| compound | symmetry | system | theory | result |
|---|---|---|---|---|
| rhombohedral BaMgSnWO6 | R3m | - | r2SCAN | shear modulus 52 GPa; Young's modulus 132 GPa |
| LiNbRhGa | F-43m | - | r2SCAN | bulk modulus 165 GPa |
| orthorhombic Tl2Ni2O7 | Imma | (1 0 0) surface, spin polarization neglected | r2SCAN+U | work function 5.2 eV |
| trigonal B22P3S4 | P-3m1 | - | r2SCAN | formation energy -0.3 eV/atom |
| orthorhombic WMoTe4 | Pmma | temperature: 300 | Boltzmann equation in r2SCAN+rVV10 | mean lattice thermal conductivity at 300 K by the Boltzmann equation in r2SCAN 16.20 W/(m K); lattice thermal conductivity in its worst direction at 300 K by the Boltzmann equation in r2SCAN 2.53 W/(m K); ratio of the best direction's lattice thermal conductivity to the worst's at 300 K by the Boltzmann equation in r2SCAN 9.52; mean width of the phonons, as a share of their frequency, at 300 K by the Boltzmann equation in r2SCAN 0.34 %; share of the lattice thermal conductivity that is tunnelling between modes at 300 K by the Boltzmann equation in r2SCAN 0.25 % |
| Cs2RbH3 | P-3m1 | - | PBEsol | formation energy -0.2 eV/atom |
| monoclinic YAsO4 | P2_1/c | - | r2SCAN | lattice thermal conductivity along a at 300 K by the Boltzmann equation in r2SCAN 3.08 W/(m K); lattice thermal conductivity along b at 300 K by the Boltzmann equation in r2SCAN 3.00 W/(m K); lattice thermal conductivity along c at 300 K by the Boltzmann equation in r2SCAN 3.32 W/(m K); free path beyond which half of the heat is carried at 300 K by the Boltzmann equation in r2SCAN 11.1 nm; mean lattice thermal conductivity with one isotope of each element at 300 K by the Boltzmann equation in r2SCAN 3.13 W/(m K); share of the heat-carrying phonons' scattering that is by four-phonon collisions at 300 K by the Boltzmann equation in r2SCAN 8.0 % |
| triclinic Cs2Tl8Al10HfGe9O40 | P1 | - | HSE06 | volume 17 Å³/atom |
| monoclinic AgAs2 | C2/m | - | HSE06 | volume 24 Å³/atom |
| rhombohedral PbRe2O6 | R-3m | - | r2SCAN+rVV10, from the Fermi surface | mean plasma frequency 2.93 eV |
| α-Ta2C | P-3m1 | (01-11) surface | r2SCAN | surface energy 2.7 J/m2 |
| HfTa2Sb | P42/mmc | - | r2SCAN+rVV10 | density 14.48 g/cm³; energy above competing phases 156 meV/atom; cohesive energy 6.72 eV/atom; states at Fermi level 0.94 per eV per atom |